[r2SCAN on HSE06 geometries] m-hafnia, As_Hf center, charge 0, spin 1/2, about C1 symmetry, nucleus: Hf with 7 O at 2.03 to 2.24 Å, 3.69 Å from the atom with the most spin (remark: this charge is never the stable one): Voronoi atomic spin population ρ = 0.007 electrons
[r2SCAN on HSE06 geometries] diamond cubic silicon (Fd-3m), Te_Si-Va_Si associate, charge -1, spin 1/2, about Cs symmetry, nucleus: Si with 3 Si at 2.35 to 2.36 Å and 1 Te at 2.62 Å, 4.52 Å from the atom with the most spin, mean of 2 alike: Voronoi atomic spin population ρ = 0.027 electrons